Simulation summary

formula, system, method, remark, result
the reactant complex of the gas-phase ligand exchange IrH2F4 + AlH3 → IrH3F3 + AlH2F, doublet, ωB97X-D3(BJ), -, distance between the Al and F atoms that become bonded in the reaction 1.82 Å; Al–F Mayer BO (bond made in the reaction) 0.63
interstitial O near the interface of amorphous La2O3 on amorphous SiO2, "2.0 Å into the amorphous SiO2 from interface 1, bonded to 1 La + 1 O + 1 Si at charge 0, bonded to 2 Si at charge -2, Fermi level at the VBM of amorphous La2O3, against O2 molecules", HISS, one site in one model; not converged with the cell's size; not checked against measurements, E^f (q = 0) 1.30 eV
cubic CaF2, "vacancy–scandium complex (v_Ca–Sc_Ca), in the lowest form on its migration path", HSE06, not checked against measurements, "charge-state -1 relaxation volume, Fermi level pinned to the valence band edge 2.4 Å³; relaxation volume for q = -1, E_F at the CBM -9.8 Å³"
"Ir(111), with a quarter layer of O in fcc hollows (2×2)", "band of the Ru-C stretch of CH bonded to two C and Ru (mixed with the skeletal bend at C bonded to three C and Ru; skeletal bend at CH bonded to two C and Ru; 5 modes per cell) at the reacting site after the step Ru(EtCp)2 → C14H17Ru* + H* (Ru(EtCp)2 dissociates at a C-H bond of an ethyl's CH3), 1.0 nm² cell", rev-vdW-DF2, such values missed their lab check in r2SCAN+rVV10; the product may have lower forms, mean harmonic wavenumber weighted by IR intensity 392 cm^-1
"In-Ga-Zn oxide (amorphous, 2:1:3 metal atomic ratio)", "Zn atom (bonded to 4 O; to 5 O without the defect; 3.95 Å from the defect) at an O vacancy holding one H (charge +1; as H on metal; the missing O was bonded to 1 Ga and 3 Zn; nearest metals Zn at 1.8 Å, Zn at 2.0 Å, Zn at 2.3 Å, Ga at 2.9 Å and Zn at 3.4 Å)", r2SCAN, "not checked against measurements; a learned potential made the glass; without the cell's charged background, about 0.2 eV higher per unit of positive charge; with the core hole its sign may differ", "Zn 1s binding energy shift in the initial-state approximation, relative to the Zn mean in the pristine film -0.09 eV; ΔE_B(Zn 1s, initial state) with respect to the same site in the defect-free cell 0.14 eV"
"In-Ga-Zn oxide (amorphous, 1:3:6 metal atomic ratio)", "Zn atom (bonded to 4 O; 3.88 Å from the defect) at an O vacancy holding one H (charge +1; as H on metal; the missing O was bonded to 4 Zn; nearest metals Zn at 1.8 Å, Zn at 2.1 Å, Zn at 2.7 Å, Zn at 2.8 Å and Ga at 3.5 Å)", HSE06 on r2SCAN geometries, such values missed their lab check; a learned potential made the glass, electric quadrupole interaction constant C_Q(⁶⁷Zn) 17.2 MHz
OH-covered amorphous HfO2 (6.7 nm⁻²) whose OH was then replaced by F at 3.3 nm⁻², "recoil ejection of F from the surface, kick along the outward normal to the F atom, which has 2 F-Hf bonds to the surface and lies 1.93 Å below the highest atom, 1.19 nm² cell at 0 K, one trajectory after a recoil of 9.932 eV", r2SCAN molecular dynamics, the fragment may still share charge with the slab where its flight was stopped; a learned potential made the glass, out-of-plane kinetic energy of the fluorine atom at 5.42 fs 9.36 eV; out-of-plane kinetic energy of the fluorine atom at 11.14 fs 7.87 eV; out-of-plane kinetic energy of the fluorine atom at 16.38 fs 6.34 eV; out-of-plane kinetic energy of the fluorine atom at 23.51 fs 4.78 eV; out-of-plane kinetic energy of the fluorine atom at 31.67 fs 3.70 eV; out-of-plane kinetic energy of the fluorine atom at 39.13 fs 3.07 eV
a (100) superlattice of anatase TiO2 and HfO2, "2 and 2 cation planes in turn, stress-free, space group Pmna, the ideal anatase cell's axes", LDA, the same calculation in r2SCAN+rVV10 missed its lab check; functionals give different space groups, "soft-mode wavenumber along a 239 cm^-1; soft-mode frequency (E ∥ b) 68 cm^-1; soft-mode frequency ω_s in the c direction 283 cm^-1; soft-mode fraction of the ionic dielectric constant along a 0.44; soft-mode fraction of the ionic dielectric tensor component ε_ion,bb 0.36; relative contribution of the soft mode to the lattice dielectric constant along c 0.65"
bare Mo(110), "Cl atom (bonded to Si, and to Mo of the surface; one of 2 alike) of intact adsorbed SiMeCl3, coverage 0.89 per nm²", PBEsol ΔSCF on r2SCAN+rVV10 geometries, "its lab check passed, but had no case like this; at best metastable, as a reacted form is lower", "Cl 2p3/2 binding energy (referenced to the Fermi level, calibrated to one measured line) 200.52 eV"
InP (F-43m) with F on 3.12% of the P sites (6.1×10²⁰ cm⁻³), "periodic array of neutral dopants, at the undoped r2SCAN+rVV10 lattice, site symmetry mm2, no spin-orbit coupling", TASK on r2SCAN geometries, "not checked against measurements; another form is close in energy, and other methods may prefer it", "valence-band shift ΔE_v relative to the undoped crystal, aligned at the host cores -0.058 eV; fraction of spectral weight preserved at the valence band edge 88 %; VBM weight on F 0.3 %; ΔE_CBM (doped minus undoped, host cores aligned) 0.108 eV; spectral weight P_Km(k) of the conduction band edge state 84 %; F character of the CBM 0.1 %"
"In-Ga-Zn oxide (amorphous, 4:1:1 metal atomic ratio)", "O atom (neighbours Zn at 2.00 Å (which has 4 O), In at 2.14 Å (5 O), In at 2.15 Å (5 O), In at 2.36 Å (6 O)), defect-free, quenched sample 6, 1 eV broadening, energy scale calibrated to ZnO's measured peak", r2SCAN with a full core hole, not checked against measurements; a learned potential made the glass, "cross section at the 1st of 2 maxima in the O K-edge NEXAFS spectrum 1.16 Mb; O K-edge XANES peak height (absolute cross section, 2nd of 2 peaks) 0.80 Mb"
gaseous GaCl(NMe2)2, name: chlorobis(dimethylamido)gallium, G0W0@ωB97X-D3(BJ)//ωB97X-D3(BJ), not checked against measurements, "binding energy of occupied level 14 counted down from the HOMO, degenerate levels counted once 23.0 eV; binding energy of occupied level 15 counted down from the HOMO, degenerate levels counted once 24.3 eV; binding energy of occupied level 16 counted down from the HOMO, degenerate levels counted once 26.2 eV; binding energy of occupied level 17 counted down from the HOMO, degenerate levels counted once 26.3 eV; binding energy of occupied level 18 counted down from the HOMO, degenerate levels counted once 26.4 eV; binding energy of occupied level 19 counted down from the HOMO, degenerate levels counted once 27.8 eV"